Simulation summary

With DFT-r2SCAN, we obtain for PbHg2MgS4 in I-4 a static relative permittivity of 16.0.